{"formula": "cubic Ti2VPt", "sg": "Fm-3m", "case": "zinc substitutional on platinum (Zn_Pt), site fraction 1/8", "xc": "DFT (PBEsol)", "energy of substitution [eV]": 2.2}